First-principles data

gaseous WF5(SH)⁺, doublet, cation of: pentafluoro(sulfanyl)tungsten
functional: ωB97X-D3(BJ)
Hirshfeld spin population on the sulfanyl ligand: 0.96